Calculations on interstitial K in beta-Si3N4 (space group P63/m) with r²SCAN (remark: this charge state isn't settled) yield a distance between K and its nearest neighbor N in the -1 charge state of 2.50 angstrom. Calculations on an interstitial K atom in 2H-AlN with DD-RSH-CAM (remark: this charge state isn't settled) yield a distance between K and its nearest neighbor N in the +1 charge state of 2.16 angstrom and a distance between K and its nearest neighbor N in the -1 charge state of 2.24 angstrom. Calculations on an interstitial K atom in hexagonal BN with HSE06 yield a distance between K and its nearest neighbor N in the +1 charge state of 2.58 angstrom and a distance between K and its nearest neighbor B in the 0 charge state of 2.40 angstrom.